Calculated properties

Q: What does r2SCAN give for the 193Ir nuclear gamma resonance (NGR) spectrum of Ba4IrAg [C2/c]?
A: The Ir IS vs. Ir metal is 2.41 mm/s.

Q: What does r2SCAN give for the 193Ir nuclear gamma resonance (NGR) spectrum of Y7Ir2Bi2 [Imm2]?
A: The Ir IS vs. Ir metal is 2.22 mm/s.

Q: What does r2SCAN give for the 193Ir nuclear gamma resonance (NGR) spectrum of V2Ru3Ir [P2/m]?
A: The Ir IS vs. Ir metal is 0.97 mm/s.

Q: What does r2SCAN give for the 193Ir Mössbauer spectrum of SrIrIn [Pnma]?
A: The Ir IS vs. Ir metal is 0.82 mm/s.